Within RPBE on r2SCAN geometries, Y at the Nb position in tetragonal Al3Nb [I4/mmm, no. 139] (rich limits from the elemental reference phases or the onset of spontaneous vacancy formation, neglecting secondary compound phases) (remark: not checked against measurements) is found to have a solution energy of Y under Nb-rich conditions, relative to bulk Y of 1.23 eV and a solution energy of Y under Al-rich conditions, relative to bulk Y of -0.45 eV.